First-principles data

Task: estimate the rev-vdW-DF2 result for the CH3O-covered Si-terminated C49-TiSi2(021) surface (cell axes a < c < b) (1.36 nm² cell) (remark: the surface itself rearranges; may be far too high, as forms that rebuild the surface were set aside).
Answer: work function at a coverage of 12.5 per nm² 2.52 eV and mean Bader charge per adsorbate at 12.5 per nm² -0.83 e

Q: What does r2SCAN+rVV10 give for a pseudomorphic Zr film on Mg(0001) (2 monolayers)?
A: The work function (WF) is 4.09 eV, the shortest interfacial bond length to substrate Mg is 3.22 Å, the absolute value of the Hirshfeld-projected spin moment per atom, top layer is 0.98 μ_B and the surface-layer d-band centre with respect to the Fermi level is 1.37 eV.